Task: estimate the ωB97X-D3(BJ) result for gaseous SOF4 (name: thionyl tetrafluoride).
Answer: largest F-S-O angle 124 degrees